Relaxed structures from a DFT study of the gas-phase ligand exchange PtH(CH3)2Cp + BH3 → PtH2(CH3)Cp + BH2CH3

They can include metastable forms and fragments. Learned potentials proposed many of the starting structures.

The reactants' complex (1 B, 7 C, 15 H and 1 Pt atoms, singlet), relaxed in ωB97X-D3(BJ):
24
pbc="F F F"
Pt 0.072 0.162 -0.086
C 1.137 1.742 -0.869
H 1.411 2.424 -0.051
H 0.5 2.273 -1.592
H 2.052 1.411 -1.377
C 0.469 -0.72 -1.901
H 1.55 -0.81 -2.067
H 0.022 -0.124 -2.71
H 0.033 -1.728 -1.889
C -1.057 0.457 1.915
H -0.54 0.635 2.856
C -1.498 1.439 1
H -1.367 2.516 1.105
C -2.086 0.773 -0.133
H -2.552 1.255 -0.991
C -2.07 -0.637 0.147
H -2.448 -1.42 -0.511
C -1.412 -0.838 1.38
H -1.194 -1.798 1.846
H 1.595 -0.217 0.255
B 1.756 -1.563 0.856
H 2.885 -1.389 0.448
H 1.586 -1.382 2.036
H 1.153 -2.462 0.331
